Computed values

Ga4Te2SeS (P3m1), -1.2% biaxial strain in the (0001) plane by PBE+D3(BJ) => energy relative to the unstrained cell 2.250 meV/atom, mean in-plane stress, positive in tension -1.164 GPa
Si4TaTi3 (Pmmm, No. 47) by DFT-PBE => volume 15.0 Å³ per atom
K2TaNbO6 (P4/mmm), -2.4% uniaxial strain along [001] by DFT-PBE => lattice constant a 4.041 Å, lattice constant c 7.858 Å, density 5.798 g/cm³, mean distance to the nearest neighbour 2.156 Å, shortest distance from Nb to its first shell of neighbours 1.963 Å, longest distance from Nb to its first shell of neighbours 2.021 Å
As2S3, 2D slab by DFT-PBEsol => energy of formation -0.05 eV per atom
spinel CuS4Ti2, +1% biaxial strain in the (001) plane by DFT (LDA) (remark: doubtful) => density of states within about 0.4 eV of the Fermi level 0.449 states/eV per atom
InScZnO4 (R3m) by r²SCAN+rVV10 => hole mass (harmonic mean over directions) 1.883 m_e
Hf3Cu4Ga2 (P-62m) by DFT-r2SCAN => energy of formation -0.36 eV per atom
ordered Sc0.5In0.25Al0.25N (Pmmm, No. 47), +0.75% biaxial strain in the (001) plane by DFT-PBE => mean electron mass 0.27 electron masses
GaGe2SbTe5 (P3m1, No. 156), +3% biaxial strain in the (0001) plane, other dimensions held by vdW-DF-C09 => theoretical band gap 0.00 eV
Al4PAs3 (Cm) by DFT-PBE => density 3.304 g/cm³, mean distance to the nearest neighbour 2.435 Å, lattice constant a 13.31 Å, lattice constant b 4.015 Å, lattice constant c 6.948 Å, β of the conventional cell 100.1 °
ordered AlP0.75Sb0.25 (Amm2, No. 38) by DFT-PBE => energy of formation -0.45 eV per atom
Sc3RhCo2Sn3 (P-62m) by DFT-PBE => energy of formation -0.58 eV per atom